* GeSi2N4 (P21/m), at 10 GPa: GFN1-xTB (tight binding) calculated direct gap Eg,dir 4.496 eV